At the r2SCAN level, Y$_6$RhS$_5$ in #12 shows a states at the Fermi level per eV per atom of its element (Y 4d) of 0.85, a states at the Fermi level per eV per atom of its element (Rh 4d) of 0.23 and a states at the Fermi level per eV per atom of its element (S 3p) of 0.068.

At the HSE06 level, indium(I) fluoride in #129 shows a calculated band gap of 0.00 eV.

According to r2SCAN, RbKCdPb in #40 has an energy of formation of -0.27 eV per atom.

According to r2SCAN+rVV10, UK2Se3 in C2/m has a calculated whole band gap of the insulating spin of 2.96 eV.

According to r2SCAN+rVV10, C$_{12}$H$_{16}$F$_6$N$_2$O$_4$V$_2$ in #2 has a mean Bader basin volume (N) of 13.2 Å³, a mean Bader basin volume (H) of 3.9 Å³, a mean Bader basin volume (V) of 7.2 Å³, a mean Bader basin volume (C) of 10.5 Å³, a mean Bader basin volume (O) of 16.8 Å³ and a mean Bader basin volume (F) of 14.8 Å³.

At the r2SCAN level, Ra$_2$Mn$_3$Sb$_2$O$_2$ in #139 shows a sizes of spin moments (with spin-orbit coupling, Mn) of 4.14 μB.

At the r2SCAN level, LaRhGeSi$_2$ in #107 shows a mean Bader charge (La) of 1.55 e, a mean Bader charge (Rh) of -1.37 e, a mean Bader charge (Ge) of -0.56 e and a mean Bader charge (Si) of 0.19 e.

According to r2SCAN+rVV10 shifted to the HSE06 gap, Rb$_2$SnBr$_4$ in #65 has a refractive index at 589 nm (along a) of 1.83, a refractive index at 589 nm (along b) of 1.86 and a refractive index at 589 nm (along c) of 1.89.

At the r2SCAN level, Hf2PdPt9 in P4/mmm shows an interband ε2 (0.5 eV) of 79, an interband ε2 (0.75 eV) of 38, an interband ε2 (1 eV) of 30, an interband ε2 (1.25 eV) of 27, an interband ε2 (1.5 eV) of 31 and an interband ε2 (2 eV) of 36.

At the r2SCAN level, Sc3PdAl3Sn2 in P-62m shows a permittivity at 633 nm (ε1) of 1.8 and a permittivity at 633 nm (ε2) of 24.

According to r2SCAN shifted to the HSE06 gap, PrErS$_3$ in #11 has a refractive index at 589 nm (at 24° from c) of 2.76, a refractive index at 589 nm (along b) of 2.78 and a refractive index at 589 nm (at 13° from a) of 2.79.

According to r2SCAN, Ni$_3$Rh$_4$ in #71 has an electrons per atom (filled shells, Ni 3d) of 8.7, a band centre from the Fermi level (filled shells, Ni 3d) of -2.26 eV, an electrons per atom (filled shells, Rh 4d) of 8.2 and a band centre from the Fermi level (filled shells, Rh 4d) of -3.04 eV.

At the r2SCAN level, BaMgZnGa in #160 shows an interband ε2 (0.5 eV) of 50, an interband ε2 (0.75 eV) of 39, an interband ε2 (1 eV) of 29, an interband ε2 (1.25 eV) of 20, an interband ε2 (1.5 eV) of 22 and an interband ε2 (2 eV) of 14.

At the r2SCAN+rVV10 shifted to the HSE06 gap level, CuSe$_2$Br in #14 shows a refractive index at 589 nm (nearly perpendicular to the ab plane) of 3.00, a refractive index at 589 nm (along b) of 3.46 and a refractive index at 589 nm (at 3° from a) of 4.18.

At the r2SCAN level, Sc$_2$AgZn$_{16}$ in #160 shows a field gradient Vzz (Ag) of -0.93 ×10²¹ V/m² and a field gradient's asymmetry (Ag) of 0.00.

According to r2SCAN, AgAuSb in #216 has an interband ε2 (3 eV) of 20 and an interband ε2 (5 eV) of 5.4.